Task: estimate the RPBE result for diffusion of the interstitial B along the (211) twin boundary in θ-CuAl2 (remark: not checked against measurements).
Answer: segregation energy from the same defect in bulk CuAl2 (negative if bound) -0.52 eV